DFT results

We ran PBEsol on HSE06 geometries on the Si_Hf-La_Hf complex in ferroelectric orthorhombic hafnium dioxide (charge 0, spin 1/2, about C1 symmetry, nucleus: O with 3 Hf at 2.06 to 2.12 Å, 2.56 Å from the atom with the most spin) (remark: a lower, rearranged state exists; the electron may be partly the host's own) and found that its isotropic ¹⁷O hyperfine coupling a is -6.39 MHz, its axial ¹⁷O hyperfine coupling b (A∥ = a + 2b) is -12.6 MHz, its quadrupole coupling eQVzz/h of ¹⁷O is 1.13 MHz and its net spin on the atom (in its Voronoi cell) is 0.079 electrons.

We ran r²SCAN on HSE06 geometries on the La_Al-C_O complex in sapphire (aluminium oxide) (charge +1, spin 1/2, about C1 symmetry, nucleus: O with 1 C at 1.45 Å and 2 Al at 1.86 to 1.98 Å, 1.45 Å from the atom with the most spin) (remark: this charge is never the stable one; in a test radical the isotropic part was over 25% off the all-electron value) and found that its isotropic ¹⁷O hyperfine coupling a is -16.9 MHz and its axial ¹⁷O hyperfine coupling b (A∥ = a + 2b) is -11.3 MHz.

When Ru_Zr in monoclinic zirconium oxide (P21/c, monoclinic) (charge 0, spin 1, about C1 symmetry, nucleus: O with 1 Ru at 2.02 Å and 2 Zr at 2.12 to 2.18 Å, 2.02 Å from the atom with the most spin) is calculated with r²SCAN on HSE06 geometries (remark: in a test radical the isotropic part was over 25% off the all-electron value), the isotropic ¹⁷O hyperfine coupling a is -3.98 MHz and the axial ¹⁷O hyperfine coupling b (A∥ = a + 2b) is -5.81 MHz.